{"formula": "BSG oxide with a 4:15 B-to-Si atomic ratio (simulation cell Si30B8O72)", "case": "reaction Si-O + NH3 → Si-NH2 + H-O of one molecule with one Si-O bond, at one 1.61 Å bond picked as typical, with the attacked Si bonded to 4 O, and the leaving O to 2 Si at an angle of 153° to the bond", "xc": "rev-vdW-DF2 on r2SCAN+rVV10 geometries", "remark": "not checked against measurements; the glass is a bond-switching model; other bonds change too", "ΔE(free molecule + empty glass → pre-reaction complex) [eV]": -0.67}
{"formula": "CaMgSi2O6 glass", "case": "reaction Si-O + NH3 → Si-NH2 + H-O of one molecule with one Si-O bond, at one 1.62 Å bond picked for a low transition state, with the attacked Si bonded to 4 O, and the leaving O to 1 Si, 2 Mg and 1 Ca at angles of 77°, 96° and 147° to the bond", "xc": "PBE0-D3(BJ) on r2SCAN+rVV10 geometries", "remark": "not checked against measurements; a learned potential made the glass; other bonds change too; the search is unsure in glasses with a metal", "ΔE(free molecule + empty glass → pre-reaction complex) [eV]": -0.51}
{"formula": "SiBCN (amorphous, 8 at% H, model formula Si28B24N54C8H10)", "case": "reaction B-N + HBr → B-Br + H-N of one molecule with one B-N bond, at one 1.43 Å bond picked as typical, with the attacked B bonded to 2 N and 1 C, and the leaving N to 2 B and 1 Si at angles of 107° and 120° to the bond", "xc": "rev-vdW-DF2 on r2SCAN+rVV10 geometries", "remark": "not checked against measurements; the glass is a bond-switching model; this glass's gap and easiest reactions may be those of defects", "ΔE(free molecule + empty glass → pre-reaction complex) [eV]": -0.77}
{"formula": "Y2Si2O7 glass", "case": "reaction Y-O + NH3 → Y-NH2 + H-O of one molecule with one Y-O bond, at one 2.37 Å bond picked as typical, with the attacked Y bonded to 7 O, and the leaving O to 1 Si and 2 Y at angles of 87° and 129° to the bond", "xc": "r2SCAN+rVV10", "remark": "not checked against measurements; a learned potential made the glass; other bonds change too; the search is unsure in glasses with a metal", "ΔE(free molecule + empty glass → pre-reaction complex) [eV]": 1.75}
{"formula": "amorphous SiOₓ with x = 1.75 (modelled as Si40O70)", "case": "reaction Si-O + H2 → Si-H + H-O of one molecule with one Si-O bond, at one 1.63 Å bond picked for a low product, with the attacked Si bonded to 4 O, and the leaving O to 2 Si at an angle of 139° to the bond", "xc": "r2SCAN on r2SCAN+rVV10 geometries", "remark": "not checked against measurements; the glass is a bond-switching model", "ΔE(free molecule + empty glass → pre-reaction complex) [eV]": -0.02}
{"formula": "silicon-rich a-SiN:H ([H] = 13 at.%, cell composition Si52N56H16)", "case": "reaction Si-H + HBr → Si-Br + H2 of one molecule with one Si-H bond, at one 1.48 Å bond picked for a low transition state, with the attacked Si bonded to 1 H and 3 N, and the leaving H to 1 Si", "xc": "r2SCAN+rVV10", "remark": "not checked against measurements; the glass is a bond-switching model", "ΔE(free molecule + empty glass → pre-reaction complex) [eV]": -0.42}
{"formula": "LaAlO3 glass", "case": "reaction La-O + H2 → La-H + H-O of one molecule with one La-O bond, at one 2.79 Å bond picked for a low transition state, with the attacked La bonded to 6 O, and the leaving O to 4 La at angles of 87°, 127° and 130° to the bond", "xc": "rev-vdW-DF2 on r2SCAN+rVV10 geometries", "remark": "not checked against measurements; a learned potential made the glass; the search is unsure in glasses with a metal", "ΔE(free molecule + empty glass → pre-reaction complex) [eV]": 0.03}
{"formula": "organosilicate glass (SiCOH) with CH3/Si = 1/3 (Si30C10O55H30 model)", "case": "reaction Si-CH3 + CH3OH → Si-OCH3 + CH4 of one molecule with one Si-CH3 bond, at one 1.83 Å bond picked as typical, with the attacked Si bonded to O at 1.61, O at 1.62, O at 1.64 and C at 1.83 Å, and the leaving C to 3 H and 1 Si at angles of 110°, 111° and 112° to the bond", "xc": "PBE0-D3(BJ) on r2SCAN+rVV10 geometries", "remark": "not checked against measurements; the glass is a bond-switching model", "ΔE(free molecule + empty glass → pre-reaction complex) [eV]": -0.10}
{"formula": "SrTiO3 glass", "case": "reaction Sr-O + NH3 → Sr-NH2 + H-O of one molecule with one Sr-O bond, at one 2.54 Å bond picked for a low transition state, with the attacked Sr bonded to 6 O, and the leaving O to 1 Ti and 3 Sr at angles of 98°, 109° and 133° to the bond", "xc": "r2SCAN+rVV10", "remark": "not checked against measurements; a learned potential made the glass; other bonds change too; the search is unsure in glasses with a metal", "ΔE(free molecule + empty glass → pre-reaction complex) [eV]": -0.37}